Crystal  Symmetry  Case  Functional  Remark  Result
Cr1 Mn5 Ti6  Cmmm, no. 65  -  PBEsol+DMFT  -  largest local d moment surviving at long times in the paramagnet 1.313 μB; largest instantaneous d-shell moment m_inst 2.359 μB; quasiparticle mass enhancement factor m*/mb 1.892
Bi1 H1 In1 K1  P3m1, no. 156  -  HSE  -  E_form -0.27 eV/atom
C11H13ClN2O  P-1, no. 2  +1.5% uniaxial strain along [100], other dimensions held  r2SCAN+D3(BJ)  doubtful  hole effective mass (harmonic mean over directions) 5.548 m_e
Ca3 Co1 O1  Pm-3m, no. 221  spins 120° spiral  r²SCAN  -  net spin moment 0.00 μB/atom
Ni1 Rh3  P63/mmc, no. 194  -  PET-OMat-S (machine-learned potential)  -  lowest Γ-point phonon frequency excluding acoustic modes (imaginary reported as negative) 95.12 cm⁻¹
MgCuP  P4/nmm  -  PET-OMat-S (machine-learned potential)  -  E_form -0.43 eV/atom
Cd2 Mg3 O8 Zn3  Cm, no. 8  at 6 GPa  HSE06@PBE  -  calculated VBM–CBM gap 2.08 eV
Ag1 Hf1 Zr2  P4/mmm, no. 123  +1% biaxial strain in the (110) plane  OFR2  -  density of states within about 0.2 eV of the Fermi energy 0.807 states/eV per atom; mean magnitude of the group velocity on the Fermi surface 2.701 10⁵ m/s; strain energy 1.543 meV per atom; average in-plane stress (tensile positive) 1.277 GPa
Cu5 Ge1  R32, no. 155  +0.75% uniaxial strain along [11-20]  HSE  -  density of states within about 0.2 eV of the Fermi energy 0.228 states/eV per atom; strain energy 0.218 meV per atom; longitudinal stress in uniaxial tension (+) or compression (−) 0.710 GPa
Hg2 Mg3 Pd4  P-3m1, no. 164  -  HSE  -  calculated VBM–CBM gap 0.00 eV
Li2 Nb1 S4 V1  P-6m2, no. 187  -  r²SCAN  -  calculated VBM–CBM gap 0.27 eV
Br6 Cd1 Ni2  P-31m, no. 162  -  rVV10  -  modulus of rigidity (Hill average) 11.24 GPa; Young's modulus (Voigt–Reuss–Hill average) 29.56 GPa; elastic stiffness constant C11 69.14 GPa; elastic stiffness constant C12 24.51 GPa; elastic stiffness constant C13 12.26 GPa; elastic stiffness constant C33 29.55 GPa
Al1 Mn2 Zn1  P4/mmm, no. 123  -  GGA-PBEsol  -  density of states within about 0.2 eV of the Fermi energy 0.590 states/eV per atom; mean magnitude of the group velocity on the Fermi surface 2.716 10⁵ m/s; spin polarization P close to the Fermi level -57.87 %; largest single-site spin moment (m_max) 2.315 μB; magnetocrystalline anisotropy K per atom (K > 0 for an easy axis) -0.028 meV per atom; uniaxial magnetocrystalline anisotropy constant Ku (positive for easy axis) -0.359 MJ/m³
Cu1 Li14 Mn1 O9  P3, no. 143  +3% biaxial strain in the (0001) plane  r²SCAN  doubtful: the cells may be in different spin or electronic states, so their differences needn't come from the stated change  net spin moment 0.22 μB/atom
I4 Sr1 V1  P2/m, no. 10  -  HSE06+D3(BJ)  -  net spin moment 0.50 μB/atom
Ba1 Mn1 O6 W1  P312, no. 149  -  PBEsol+SOC  -  largest single-site spin moment (m_max) 2.715 μB; max. abs. orbital moment on a single atom 0.024 μB
Al1 Ca1 Pt2 Sn1  P4/nmm, no. 129  +1% uniaxial strain along [110]  r²SCAN  -  density of states within about 0.2 eV of the Fermi energy 0.531 states/eV per atom; strain energy -0.064 meV per atom; longitudinal stress in uniaxial tension (+) or compression (−) 0.109 GPa
In2Ga3As2Bi3  Imm2  +0.75% biaxial strain in the (001) plane  DFT-LDA  -  density of states within about 0.2 eV of the Fermi energy 0.105 states/eV per atom
As7 B1 Ga6  R3m, no. 160  -  PET-MAD-S 1.6 (machine-learned potential)  -  B0 69 GPa
Au2 In1 Pd1  P3m1, no. 156  -2.25% uniaxial strain along [11-20], other dimensions held  WC  -  calculated VBM–CBM gap 0.00 eV
Ge5 S6 Sn1  P2/m, no. 10  -  GGA-PBEsol  -  V/N 19.8 Å^3/atom
C2H2BClF3N  P-1  -  rVV10  doubtful  hole effective mass (harmonic mean over directions) 4.304 m_e
Mn4 Nb1 W1  P-3m1, no. 164  -  vdW-DF3-opt1  -  V/N 12.4 Å^3/atom
Fe1 In1 Ir2  Pm-3m, no. 221  -  GGA-PBEsol  -  density ρ 15.45 g/cm3; average nearest-neighbor distance ⟨dNN⟩ 2.614 Å; lattice parameter a 6.202 Å